Simulation summary

rutile-type ZrO2 [P42/mnm] / r²SCAN / r2SCAN high-frequency relative permittivity 4.67 [measured: ZrO2 (phase not stated): electronic permittivity 4.8 (refractive index squared)]
silver tetraiodomercurate(II) [#121] / at 0 K, r²SCAN+rVV10 / maximum rij^S 11.53 pm/V / maximum n³r (clamped) 136.1 pm/V / maximum clamped electro-optic figure of merit n³r/ε (ε along the field) 16.81 pm/V
Li4S [#141] / r²SCAN+rVV10 / density 1.09 g/cc / cohesive energy of the solid 2.71 eV/atom / total density of states (TDOS) at EF 0.15 per eV per atom
rosiaite-type calcium metaantimonate / r²SCAN (remark: without LO-TO splitting) / highest Γ-point phonon frequency 665 cm-1
As2GaTl [#26], temperature: 300, doping: 20 / scattering in proportion to the density of states in r²SCAN with spin-orbit coupling / Seebeck coefficient at 300 K and an electron concentration of 10²⁰ cm⁻³ with a scattering rate proportional to the density of states 12 μV K⁻¹ / thermoelectric power for 10²⁰ holes/cm³ at 300 K in the DOS scattering model 17 μV K⁻¹
CsCu3Te2 [C2/m] / HSE06 / calculated VBM–CBM gap 1.17 eV
alpha-caesium antimony chloride [#164] / r²SCAN+rVV10 / calculated EP at the smallest direct gap 2.15 eV
YCu2Si2 [I4/mmm] / r²SCAN / density 5.80 g/cc / decomposition energy ΔEd (compound minus competing phases) -99 meV per atom / total density of states (TDOS) at EF 0.22 per eV per atom
Ba2ORb [#67] / PBEsol / λ × mean-squared phonon energy 35 meV² / logarithmically averaged phonon energy ħω_log 6.7 meV
I2RuY2 [#164] / r²SCAN+rVV10 / net spin moment 0.01 μB/atom
CuLaP2 [#139] / r²SCAN+rVV10 / atomic volume 18.7 A^3/atom
MgNH [P4/nmm] / rev-vdW-DF2 / calculated direct band gap 1.91 eV
NbRbS2 [#160] / r²SCAN+rVV10 / electron effective mass for density of states calculations 2.33 mₑ / effective electron mass mn* in the direction of lowest mass 0.34 mₑ / energy of the next band above the CBM at the same k-point, relative to the CBM 1.31 eV / hole density-of-states effective mass 0.49 mₑ / hole effective mass in the lightest direction 0.43 mₑ / hole effective mass in the heaviest direction 0.57 mₑ
Ba3SnO [P63/m] / PBEsol, quasi-harmonic to first order / PBEsol coefficient of linear thermal expansion (CLTE) at 300 K, averaged over the three axes 14.8 ppm/K / mean linear CTE (300–1000 K, PBEsol) 15.0 ppm/K / PBEsol Grüneisen parameter γ at 300 K 0.99 / (∂P/∂T)_V at 300 K from PBEsol 1.26 MPa/K
Be3HgTe4 [#121] / r²SCAN / static dielectric constant κ 11.0
Ga2LiRe [#139] / r²SCAN / density 10.24 g/cc / cohesive energy of the solid 3.80 eV/atom / total density of states (TDOS) at EF 0.07 per eV per atom
BiSiTe3 [R-3] / rev-vdW-DF2 / atomic volume 33.3 A^3/atom
Cu2In [#227] / r²SCAN / density 9.17 g/cc / decomposition energy ΔEd (compound minus competing phases) 2 meV per atom / cohesive energy of the solid 3.43 eV/atom / total density of states (TDOS) at EF 0.22 per eV per atom
AsBaCdF [#129], temperature: 300 / r²SCAN+rVV10 / 4-phonon to total scattering rate ratio for heat-carrying modes (phonon BTE, r2SCAN, 300 K) 7 % / phonon mean free path at 50% cumulative lattice thermal conductivity at 300 K (BTE, r2SCAN) 35.3 nm
orthorhombic lead dichloride / r²SCAN+rVV10 / frequency of the softest optical mode at the Brillouin-zone center 26 cm-1 / max. Gamma-point phonon frequency (incl. LO/TO splitting) 226 cm-1
Cs2Ag3BH4 [R3m] / r²SCAN+rVV10, for the best-conducting or the mean polarisation / first plasmon energy Ep (best-conducting or mean polarisation) 1.11 eV
GeLiMg [#216] / PBEsol / formation energy -0.17 eV/atom
Ac2GeO10RaSn2 [#123] / r²SCAN / electron effective mass 0.27 mₑ
Cu2PSiTi2 [#26] / r²SCAN with the coupling to phonons / r2SCAN Sommerfeld coefficient 8.20 mJ/(mol K²)
sodium lithium carbonate [#189] / DD-r²SCANH / calculated VBM–CBM gap 9.30 eV
tripotassium hexafluoroaluminate [#225] / r²SCAN, of the electrons alone, at long wavelengths / refractive index 1.380 / optical birefringence 0.000 [measured: K3AlF6 (I41/a): refractive index 1.377 (at 589 nm)]
CuOSSc [#129] / HSE06 / calculated direct band gap 2.66 eV
olivine-type Mg2SiS4 [Pnma] / r²SCAN / density 2.43 g/cc / decomposition energy ΔEd (compound minus competing phases) -44 meV per atom / cohesive energy of the solid 4.17 eV/atom
AuGa5Mg3 [#189] / r²SCAN / decomposition energy ΔEd (compound minus competing phases) 7 meV per atom / total density of states (TDOS) at EF 0.28 per eV per atom
LiN [#71] / r²SCAN with the coupling to phonons / r2SCAN Sommerfeld coefficient 1.06 mJ/(mol K²)
VMo7 [Im-3m] / LDA / attenuation length at a wavelength of 30.4 nm from time-dependent DFT 5.1 nm / attenuation length at a wavelength of 58.4 nm from time-dependent DFT 6.3 nm / R(30.4 nm) from TDDFT 5.41 % / R(58.4 nm) from TDDFT 32.9 %
CsH2PO4 [P21] / r²SCAN / net spin moment 0.00 μB/atom